Computed values

HSE06 with spin–orbit coupling gives holes in CuAl3As2Se2 (P-4m2) a Seebeck coefficient α for a doping density of 1e+18/cm³ at 600 K of 648 μV K⁻¹, a Seebeck coefficient α for a doping density of 1e+19/cm³ at 600 K of 450 μV K⁻¹, a Seebeck coefficient α for a doping density of 1e+20/cm³ at 600 K of 263 μV K⁻¹ and a Seebeck coefficient α for a doping density of 1e+21/cm³ at 600 K of 112 μV K⁻¹.
r²SCAN+U+rVV10 predicts that TlFeBr₃ (Pnma) (T = 300 K) has a phononic part of the thermal conductivity for heat flow along the crystallographic a axis of 0.43 W m⁻¹ K⁻¹, a LTC along the b-axis of 0.85 W m⁻¹ K⁻¹ and a lattice part of the thermal conductivity along c of 0.39 W m⁻¹ K⁻¹.